DFT results

compound & space group & functional & remark & ΔH$_f$ [eV per atom] \\
\hline
ordered MoS$_{1.75}$Te$_{0.25}$ & R3m & HSE06 hybrid DFT & doubtful: the run may have ended in a false, metastable or unconverged electronic or spin state & -0.61 \\